Formula & Symmetry & Case & Functional & Remark & Result \\
\hline
TiY2N3 & Cmmm & - & r²SCAN & - & D_calc 5.698 g/cm^3; average nearest-neighbor distance 2.231 angstrom; a-axis lattice constant 4.725 angstrom; cell length b 14.08 angstrom; cell parameter along the c axis 4.692 angstrom; ⟨d⟩ from the Y site to its 6 NNs 2.368 angstrom \\
AlZn7Eu2 & P-4m2 & - & SevenNet-0 (machine-learned potential) & without LO-TO splitting & highest Γ-point phonon frequency 208 1/cm \\
Al4Ag & R-3m & -2.4% [1-100] uniaxial strain & EAM (force field) & - & energy difference ΔE with respect to the unstrained lattice 2.763 meV atom⁻¹; longitudinal stress in uniaxial tension (+) or compression (−) -2.285 GPa \\
Ni4Ru3FeTi4Mg4 & P-43m & - & PET-OMat-S (machine-learned potential) & - & isotropic aggregate VP 5.896 km s⁻¹; S-wave velocity of the polycrystalline material 3.183 km s⁻¹; Debye temperature from elastic constants 439.6 K \\
Fe2Sr2NaN3 & C2/c & - & mBJ & - & net magnetic moment μ 0.00 μB per atom \\
GaB4N2P3 & R3m & - & HSE06 & doubtful: it includes the strain energy of another functional's geometry & formation energy per atom -0.19 eV/atom \\
GaIn5P3Sb3 & P3m1 & - & PBEsol & - & power reflection coefficient at 589 nm 41.15 %; real part of the complex refractive index at 589 nm 4.073; imaginary part of the refractive index at 589 nm 1.396; real part of the complex refractive index at 193 nm 0.865; imaginary part of the refractive index at 193 nm 2.224 \\
Bi4Se3 & C2/m & - & PET-OMat-S (machine-learned potential) & - & polycrystalline shear modulus in the Voigt-Reuss-Hill approximation 8.94 GPa; aggregate Young's modulus Y (VRH) 22.88 GPa; Poisson's ratio from the Hill-averaged bulk and shear moduli 0.279; isotropic aggregate VP 1.953 km s⁻¹; S-wave velocity of the polycrystalline material 1.081 km s⁻¹; Debye temperature from elastic constants 111.5 K \\
TiSn2HfS8 & C2/m & +2.4% equibiaxial strain in (001) & HSE06 & - & a-axis lattice constant 12.74 angstrom; cell length b 7.499 angstrom; cell parameter along the c axis 7.123 angstrom; D_calc 4.253 g/cm^3; average nearest-neighbor distance 2.500 angstrom; minimum distance from Ti to its nearest neighbors 2.445 angstrom \\
Pt2U & Cmcm & - & optPBE-vdW & - & net magnetic moment μ 0.50 μB per atom \\
CuCoPtTi & Pmmm & - & MACE-MPA-0 (machine-learned potential) & without LO-TO splitting & highest Γ-point phonon frequency 265 1/cm \\
chromium diphosphide & P-6m2 & - & LDA & without LO-TO splitting & highest Γ-point phonon frequency 546 1/cm \\